DFT results

Formula  Symmetry  Functional  ω_LO,max [1/cm]
cesium manganese telluride (Cs2Mn3Te4)  Ibam, orthorhombic  r²SCAN+rVV10 and HSE06  219
strontium tin sulfide (Sr2SnS4)  Ama2, orthorhombic  r²SCAN and r²SCAN+rVV10  381